First-principles data

Within GGA-PBE, the (11-20) surface of HfZrN2 (P-6m2) (7.8 Å film) (remark: doubtful: it includes the strain energy of another functional's geometry) is found to have a surface formation energy of 2.7 J/m^2. The (010) surface of HfTiSi4 (Amm2) (7.2 Å film) was studied in r²SCAN, where its density of states N(E) averaged over approximately EF ± 0.2 eV equals 0.600 states/eV per atom. An atomically thin sheet of 3R-MoSe2 (#160) (3 layers) was studied in PET-OMAD-S+D3(BJ) (machine-learned potential), where its cleaving energy equals 0.9 J/m^2. Cs2NiO2 (#139) was studied in PBE+U, where its calculated band gap Eg equals 2.6 eV. Within optB86b-vdW, the (110) face of PdIn (#221) (13.8 Å film) is found to have a work function φ of 4.7 eV. The (11-20) face of PtCu (#187) (4.1 Å film) was studied in PW91, where its work function φ equals 4.7 eV. Within DFT-LDA, the (100) face of CoPtGeSi (#4) (4.8 Å film) is found to have a work function φ of 5.0 eV. The (110) face of SrCaPCl (#123) (12.1 Å film) was studied in rSCAN, where its calculated band gap Eg equals 1.0 eV. Within PBE+D3(BJ), ZnSiN2 (R3m) (remark: doubtful: it includes the strain energy of another functional's geometry) is found to have a formation energy from the elements of -0.5 eV per atom. ilmenite-type LiNbO3 (R-3) was studied in MACE-MPA-0 (machine-learned potential), where its formation energy from the elements equals -2.6 eV per atom. In the lab, LiNbO3 (hexagonal, R3c) shows a formation enthalpy of -1365.2 kJ/mol (298 K). ordered Hf0.5Zr0.5O2 (#59) was studied in MACE-MPA-0+D3(BJ) (machine-learned potential), where its formation energy from the elements equals -3.7 eV per atom. Within GGA-PBE, B1 PbS is found to have a lattice parameter a of 6.009 Å, a ρ of 7.325 g/cm³, a mean nearest-neighbour distance of 3.004 Å and a minimum nearest-neighbour distance of 3.004 Å. Experiment gives it a = 5.95 Å (rock salt) and a density of 7.596 g/cm³ (galena, calculated from lattice constants, X-ray cell). Ga substituting for Al in α-AlF3 (R-3c) (1 in 8) was studied in GGA-PBEsol, where its calculated maximum gap around the Fermi energy equals 6.673 eV and its calculated occupied-unoccupied gap equals 6.673 eV. In experiments on undoped AlF3 (R-3c), the band gap is 11.0 eV (approximate value). Pb3Se2Te (Immm) was studied in GGA-PBEsol, where its calculated occupied-unoccupied gap equals 0.192 eV and its calculated maximum gap around the Fermi energy equals 0.307 eV. sulvanite-type Cu3TaS4 was studied in GGA-PBE, where its average volume per atom equals 22 A^3/atom. ordered Ba0.5Ca0.5Hf0.25Ti0.75O3 (#81) was studied in DFT-LDA, where its formation energy from the elements equals -3.6 eV per atom. Within PET-OMat-S (machine-learned potential), CoIrNi2Si8 (#12) is found to have an average volume per atom of 14 A^3/atom. Within AM05, a (001) thin film of InTe (about 9 Å thick, with Ga for the outermost In) is found to have a density of states N(E) averaged over approximately EF ± 0.2 eV of 0.527 states/eV per atom. Within GGA-PBE, the (010) face of Ti5C2N3 (#71) (8.5 Å film) is found to have a mean nearest-neighbour distance of 2.062 Å, a slab thickness d between the centres of the outermost atoms of 6.545 Å and a minimum nearest-neighbour distance of 1.948 Å. Li_i^{0} in monoclinic ZrO2 (24-atom cell, Zr-rich) was studied in GGA-PBEsol, where its ΔEf equals 0.8 eV. ordered Ge0.75Sn0.25 (#31) was studied in PET-MAD-S 1.6 (machine-learned potential), where its average volume per atom equals 26 A^3/atom. Within GGA-PBE, Sb_Sn in SnGe2Te3 (#8) (1 in 4) is found to have an energy of substitution of 1.0 eV. ZrSe3 (P21/m) was studied in DFT-LDA, where its density of states N(E) averaged over approximately EF ± 0.2 eV equals 0.110 states/eV per atom. Within GGA-PBE, the (110) face of ZrSiO4 (#216) (5.8 Å film) is found to have an electron affinity of 4.2 eV.